Computed values

Q: What does HSE06 hybrid DFT give for interstitial Hf in monoclinic HfO2 (P21/c) (charge +3, spin 1/2, about C1 symmetry, nucleus: Hf with 7 O at 2.00 to 2.24 Å, 2.92 Å from the atom with the most spin) (remark: hardly checked against measurements for such a metal; the orbital term is left out, and may be large; the isotropic part lacks core polarization)?
A: The principal ¹⁷⁷Hf hyperfine value (smallest in size) is -2.28 MHz, the principal ¹⁷⁷Hf hyperfine value (middle in size) is -5.52 MHz and the principal ¹⁷⁷Hf hyperfine value (largest in size) is -6.45 MHz.